Computed values

crystal & system & functional & remark & result \\
\hline
one W atom filling a single Al vacancy 2.2 Å beneath the Al/Ir-terminated (110) facet of IrAl & - & BEEF-vdW on rescaled rev-vdW-DF2 geometries & the same calculation in rev-vdW-DF2 missed its lab check on pure metals & W-for-Al substitution energy vs. solid tungsten and aluminum 2.36 eV; segregation energy E_seg with respect to the same type of site at a depth of 4.4 Å (negative if this site is favoured) -0.93 eV \\
single Nb_Si defect 1.4 Å beneath the Si-terminated NiSi2(111) surface & - & rev-vdW-DF2 & this method missed its lab check on pure metals & Nb-for-Si substitution energy vs. solid niobium and silicon 0.93 eV; segregation energy E_seg with respect to the same type of site at a depth of 4.6 Å (negative if this site is favoured) 0.29 eV \\
O in place of one Si atom 3.5 Å below the Ni-terminated δ-Ni2Si(100) surface & axes b < a < c & r²SCAN+rVV10 on rescaled rev-vdW-DF2 geometries & the same calculation in rev-vdW-DF2 missed its lab check on pure metals; the clean slab may be magnetic & E_sub (O from H2O(g) − H2(g), Si to Si(s)) 4.00 eV \\
Al in place of one Ti atom 1.3 Å below the Al-terminated γ-TiAl(110) surface & indices of the four-atom cell & BEEF-vdW on rescaled rev-vdW-DF2 geometries & the same calculation in rev-vdW-DF2 missed its lab check on pure metals & Al-for-Ti substitution energy vs. solid aluminum and titanium -0.07 eV; segregation energy E_seg with respect to the same type of site at a depth of 4.2 Å (negative if this site is favoured) -0.17 eV \\
Si-terminated IrSi(011) with one Ir atom 3.5 Å below the surface replaced by Br & axes b < a < c & BEEF-vdW on rescaled rev-vdW-DF2 geometries & the same calculation in rev-vdW-DF2 missed its lab check on pure metals; a whole plane shifted sideways, so it may depend on the slab's size; metastable, as a structure with a displaced host atom lies lower & E_sub (Br from HBr(g) − ½H2(g), Ir to Ir(s)) 4.37 eV \\
C in place of one W atom 4.6 Å below the W(100) surface & C relaxes off the site & rev-vdW-DF2 & this method missed its lab check on pure metals & formation energy of substitutional C at the W site with respect to CH4(g) − 2 H2(g) and W(s) 4.04 eV \\
S in place of one Ru atom in the top plane of the Ru(10-10) surface & - & rev-vdW-DF2 & this method missed its lab check on pure metals; metastable, as the impurity lies lower away from the site & E_sub (S from H2S(g) − H2(g), Ru to Ru(s)) -1.36 eV; segregation energy E_seg with respect to the same type of site at a depth of 4.6 Å (negative if this site is favoured) -3.23 eV \\
substitutional tungsten on an ruthenium site in a-Ru72B28 & mean over sites & PBEsol on r²SCAN geometries & not checked against measurements; a learned potential made the glass & E_f of the substitutional defect relative to bulk W and bulk Ru -0.24 eV \\
substitutional copper impurity on a host site 4.5 Å below the stepped (211) face of rhodium & - & r²SCAN+rVV10 on rescaled rev-vdW-DF2 geometries & the same calculation in rev-vdW-DF2 missed its lab check on pure metals; the slab may have a lower magnetic state & Cu-for-Rh substitution energy vs. solid copper and rhodium 0.40 eV \\
one Mg atom filling a single Co vacancy 3.0 Å beneath the Co/Si-terminated (100) facet of CoSi & - & RPBE on rescaled rev-vdW-DF2 geometries & the same calculation in rev-vdW-DF2 missed its lab check on pure metals; the clean slab may be magnetic & substitution energy of Mg for Co relative to solid Mg and ferromagnetic bulk Co 1.85 eV \\
substitutional iridium on an copper site in a-Cu50Zr50 & mean over sites & PBEsol on r²SCAN geometries & not checked against measurements; a learned potential made the glass & E_f of the substitutional defect relative to bulk Ir and bulk Cu -1.36 eV \\
one Si atom filling a single Al vacancy 4.2 Å beneath the Al/Ru-terminated (110) facet of RuAl & - & r²SCAN+rVV10 on rescaled rev-vdW-DF2 geometries & the same calculation in rev-vdW-DF2 missed its lab check on pure metals; the slab may have a lower magnetic state & Si-for-Al substitution energy vs. solid silicon and aluminum -0.42 eV \\